r²SCAN+rVV10 run on monoclinic RuAg₂O₂F₄ (No. 12) (remark: has imaginary modes; without LO-TO splitting) finished: highest-frequency Γ mode without LO–TO splitting = 830 cm-1
r²SCAN run on orthorhombic SnTi₂CaO₆ (No. 38) finished: frequency of the strongest IR mode = 309 cm-1, absolute infrared intensity of the most intense band = 2972 km/mol, total infrared absorption intensity = 12706 km/mol, wavenumber of the highest-lying longitudinal polar phonon = 891 cm-1
HSE06 + SOC run on monoclinic Li₄O₃H₃Cl (No. 11), holes (remark: The holes are so heavy that they may hop rather than move in bands, which the calculation assumes) finished: (PF/τ)_max (300 K) = 7.9 ×10¹⁰ W/(m K² s), (PF/τ)_max (600 K) = 11 ×10¹⁰ W/(m K² s), (PF/τ)_max (900 K) = 11 ×10¹⁰ W/(m K² s)
r²SCAN run on triclinic Sr₃Ge₂B₆O₁₆ (No. 2), at 600 K finished: 50% thermal conductivity accumulation frequency = 62 cm-1, 90% thermal conductivity accumulation frequency = 261 cm-1